HSE06 gives a carbon dangling bond back-bonded to three silicon atoms near the interface of SiO₂ on the polar basal faces of 4H-SiC (model #4) (1.0 Å inside 4H-SiC from interface 2, SiO₂/4H-SiC on the (0001̄) C face) (remark: one site in one model; this method failed its lab check) a transition level above valence band of 4H-SiC (0/-1) of 1.67 eV, a transition level below conduction band of 4H-SiC (0/-1) of 1.46 eV, a transition level above valence band of amorphous SiO2 (0/-1) of 4.17 eV and a transition level below conduction band of amorphous SiO2 (0/-1) of 3.30 eV.